Calculated properties

Compound, Symmetry, Case, Functional, Remark, Result
CsHBr2, I4/mcm, +2.25% shear strain between [110] and [001], DFT-HSE06, doubtful, orientationally averaged effective hole mass (harmonic average) 1.428 mₑ
Ni4PtTi5, P4/mmm, -, r2SCAN+rVV10, -, formation enthalpy -0.5 eV atom⁻¹
Lu2S2Te, Immm, -, PET-OMat-S (machine-learned potential), -, cell volume per atom 28 Å³ per atom
Pt2S2Se4Ti, P-3m1, -2% biaxial strain in the (0001) plane, vdW-DF3-opt2, -, density of states N(E) averaged over approximately E_F ± 0.2 eV 0.283 states/eV per atom
CaHfS3 (calcium hafnium sulfide), R-3, -, DFT-HSE06, -, cell volume per atom 24 Å³ per atom
C10H16N2Se2, P-1, at 1 GPa, rVV10, -, cell volume per atom 10 Å³ per atom
La2Mg5Si3, P4mm, -, DFT-PBEsol, -, computed bandgap 0.0 eV
In2CrO6, I-42m, -, LAK, -, cell volume per atom 13 Å³ per atom